Formula & Symmetry & Theory & Result \\
\hline
VMoTe4 & P-6m2 & r2SCAN+rVV10 & magnitude of C_Q(Mo) 4.05 MHz; highest Mo NQR frequency 1.21 MHz \\
AuBiCaSe3 & P21/m, #11 & r2SCAN+rVV10 & magnitude of C_Q(Bi) 124 MHz; highest Bi NQR frequency 19.9 MHz \\
Br4I2NpRb2 & I4/mmm, #139 & r2SCAN+U & magnitude of C_Q(I) 203 MHz; highest I NQR frequency 61.0 MHz; electric field gradient V_zz at Br 7.20 ×10²¹ V/m²; asymmetry parameter η of the Br EFG tensor 0.25; magnitude of C_Q(Br) 53.8 MHz; highest Br NQR frequency 27.2 MHz \\
CoCuLa4 & P21/m, #11 & DFT (r2SCAN) & magnitude of C_Q(Cu) 24.2 MHz; highest Cu NQR frequency 12.3 MHz \\
GaInSe3 & C2/m, #12 & r2SCAN+rVV10 & magnitude of C_Q(Ga) 34.5 MHz; highest Ga NQR frequency 18.7 MHz \\
BaSr2CuF8 & P-1 & r2SCAN+U & magnitude of C_Q(Sr) 29.6 MHz; highest Sr NQR frequency 4.89 MHz; electric field gradient V_zz at Cu -16.1 ×10²¹ V/m²; asymmetry parameter η of the Cu EFG tensor 0.13; magnitude of C_Q(Cu) 85.5 MHz; highest Cu NQR frequency 42.9 MHz \\
Cs2TiCl2F4 & C2/m & r2SCAN+rVV10 & magnitude of C_Q(Ti) 52.7 MHz; highest Ti NQR frequency 11.2 MHz; electric field gradient V_zz at Cl 8.84 ×10²¹ V/m²; asymmetry parameter η of the Cl EFG tensor 0.09; magnitude of C_Q(Cl) 17.5 MHz; highest Cl NQR frequency 8.74 MHz \\
Cu3SSe3Ta & R3m, #160 & DFT (r2SCAN) & magnitude of C_Q(S) 7.55 MHz; highest S NQR frequency 3.78 MHz \\
AuOTiZr2 & P4/mmm, #123 & DFT (r2SCAN) & magnitude of C_Q(Ti) 13.9 MHz; highest Ti NQR frequency 2.87 MHz; electric field gradient V_zz at O -0.89 ×10²¹ V/m²; asymmetry parameter η of the O EFG tensor 0.77; magnitude of C_Q(O) 0.550 MHz; highest O NQR frequency 0.151 MHz \\
AlBMg2O5 & Pbam, #55 & DFT (r2SCAN) & magnitude of C_Q(B) 2.68 MHz; highest B NQR frequency 1.34 MHz \\
CsF5S & P21/m, #11 & DFT (r2SCAN) & magnitude of C_Q(S) 23.1 MHz; highest S NQR frequency 11.6 MHz \\
ScTiSb & P4/nmm & DFT (r2SCAN) & magnitude of C_Q(Ti) 8.61 MHz; highest Ti NQR frequency 1.84 MHz; electric field gradient V_zz at Sb 0.84 ×10²¹ V/m²; asymmetry parameter η of the Sb EFG tensor 0.65; magnitude of C_Q(Sb) 11.0 MHz; highest Sb NQR frequency 3.07 MHz \\
Ba2TaMoN5 & Cmc21 & DFT (r2SCAN) & magnitude of C_Q(Mo) 4.49 MHz; highest Mo NQR frequency 1.27 MHz \\
I6InK2Rb3 & C2/m, #12 & r2SCAN+rVV10 & magnitude of C_Q(In) 7.90 MHz; highest In NQR frequency 1.32 MHz \\
Cs2Pt3S4 & Fmmm & r2SCAN+rVV10 & magnitude of C_Q(S) 6.72 MHz; highest S NQR frequency 3.37 MHz \\
B4HfTa2 & Immm, #71 & DFT (r2SCAN) & magnitude of C_Q(Ta) 739 MHz; highest Ta NQR frequency 158 MHz \\